Crystal & Functional & Intrinsic coercive electric field E_c [MV/cm] \\
\hline
w-aluminium nitride & a switching path (energies and Berry phases in r2SCAN) & 37.7 \\